Computed values

Calculations on Br4Cl2PbRbSb (#5) with PBEsol (remark: doubtful) yield a hole mass (harmonic mean over directions) of 3.206 m_e.

Calculations on AgLiTe (#67) with HSE06 yield a density of 4.860 g/cm³, a mean distance to the nearest neighbour of 2.705 Å, a lattice constant a of 6.523 Å, a lattice constant b of 7.418 Å, a lattice constant c of 6.847 Å and a mean distance from the Te site to its 6 nearest neighbours of 2.754 Å.

With LDA, we obtain for La2ScZn3 (#123) a density of states within about 0.2 eV of the Fermi level of 0.894 states/eV per atom.

Calculations on HfMgPt2Sr (#119) with PBEsol yield a resistivity at 300 K of 30.5 μΩ cm.

With PET-OMat-S (machine-learned potential), we obtain for GeIrMgRu (#216) (remark: without LO-TO splitting) a highest zone-center phonon frequency of 337 cm⁻¹.

With PBEsol, we obtain for AgO2 (#71) (in the unit cell of LiO2) a density of states within about 0.2 eV of the Fermi level of 0.683 states/eV per atom, a Drude plasma energy (mean over directions) of 4.513 eV and a resistivity times mean free path, ρλ (mean over directions) of 7.994 10⁻¹⁶ Ω m².

With r²SCAN, we obtain for BeAg2I2Br2 (Fmm2) a density of 4.695 g/cm³, a mean distance to the nearest neighbour of 2.419 Å, a lattice constant a of 8.653 Å, a lattice constant b of 9.258 Å, a lattice constant c of 11.27 Å and a mean distance from I to its nearest neighbour of 2.447 Å.

Calculations on BaCd5 (P6/mmm) with HSEsol+SOC (remark: doubtful) yield a density of states within about 0.2 eV of the Fermi level of 0.381 states/eV per atom.

Calculations on AlHfInTa (#99) with r²SCAN yield a volume of 18.9 Å³ per atom.

With PBEsol+DMFT, we obtain for Ti (#70) a largest lasting moment of a d shell in the paramagnet of 0.304 μB, a largest instantaneous moment of a d shell of 1.706 μB and a mass enhancement of the quasiparticles of 1.287.

Calculations on AgAsMgO4 (#63) with PBEsol+D3(BJ) yield a theoretical smallest direct gap of 1.946 eV.

Calculations on NbVO5 (P4/nmm) (at 9 GPa) with PBEsol yield a theoretical smallest direct gap of 1.730 eV.

With PBEsol, we obtain for CaO6P2Pd (#146) (remark: doubtful) a mean electronic relative permittivity of 3.348 and a long-wavelength refractive index (mean over directions) of 1.830.

Calculations on ordered Sn0.5Si0.125Ge0.375 (#160) with r²SCAN yield a density of states within about 0.2 eV of the Fermi level of 0.090 states/eV per atom.

Calculations on Al2CaP2 (#166) with PBEsol yield a formation energy of -0.74 eV per atom.

With evGW@r2SCAN, we obtain for ordered Cd0.2Hg0.6Zn0.2S (#160) a theoretical smallest direct gap of 0.853 eV.

With r²SCAN, we obtain for ZnSc2SnN4 (I-4) (on the lattice of ZnAl2SnN4) a lowest optical phonon at the zone centre (negative if imaginary) of 143.7 cm⁻¹, a mean electronic relative permittivity of 6.124, a long-wavelength refractive index (mean over directions) of 2.475 and a birefringence (extraordinary less ordinary index) of -0.014.

With PET-MAD-S 1.6 (machine-learned potential), we obtain for BiF6In (#148) (remark: doubtful: it relaxed to a cell whose proportions differ from the given one's by over 8%) an elastic constant C44 of 27.38 GPa, a Poisson's ratio (Hill average) of 0.175, a longitudinal speed of sound in a polycrystal of 2.513 km/s, a transverse speed of sound in a polycrystal of 1.577 km/s and an elastic Debye temperature of 203.9 K.

With EAM (force field), we obtain for TaNi2Al (Fm-3m) (+0.5% biaxial strain in the (001) plane) a lowest optical phonon at the zone centre (negative if imaginary) of 180.2 cm⁻¹.

With r²SCAN, we obtain for HfNScSn (#186) a resistivity at 300 K of 19.4 μΩ cm.

With r²SCAN, we obtain for CrHf5 (#123) a density of 12.56 g/cm³, a mean distance to the nearest neighbour of 2.993 Å, a lattice constant a of 3.200 Å, a lattice constant c of 12.19 Å and a mean distance from the Hf site to its first shell of neighbours of 3.166 Å.

With TASK, we obtain for MgCuP (F-43m) a hole mass (harmonic mean over directions) of 0.326 m_e.

Calculations on InScZn2 (#123) with OFR2 yield a volume of 17.9 Å³ per atom.

With BEEF-vdW, we obtain for Pd2V3 (#139) a theoretical band gap of 0.00 eV.

Calculations on Si5Sn (#119) (uniaxial strain ε = +2.4% along [110]) with PBEsol yield a lowest optical phonon at the zone centre (negative if imaginary) of 82.10 cm⁻¹, a mean lattice thermal conductivity at 300 K of 37.12 W/(m K), a lattice thermal conductivity across the c axis at 300 K of 43.74 W/(m K) and a mean lattice thermal conductivity at 300 K with a single isotope of each element of 40.11 W/(m K).

Calculations on BaSrSn2Se4 (P2/m) with HSE06 yield a theoretical band gap of 1.61 eV.

Calculations on CoGaSn (#216) with LDA yield a lowest optical phonon at the zone centre (negative if imaginary) of 166.3 cm⁻¹.

With HSE06, we obtain for Al5Ni (#140) (remark: doubtful: it includes the strain energy of another functional's geometry) a formation energy of -0.28 eV per atom.

Calculations on BaCaMoO6Sr (#216) with r²SCAN yield a formation energy of -2.90 eV per atom.

Calculations on Mg2Pd2Sc (#12) with MS-B86bl yield a density of states within about 0.2 eV of the Fermi level of 0.487 states/eV per atom.

With r²SCAN, we obtain for C2Hf3N (#139) a volume of 12.1 Å³ per atom.

Calculations on Fe2MnNi (#139) (+2% isotropic strain within the (001) plane) with PET-OMat-S (machine-learned potential) yield an energy relative to the unstrained cell of 5.398 meV/atom and a mean in-plane stress, positive in tension of 3.518 GPa.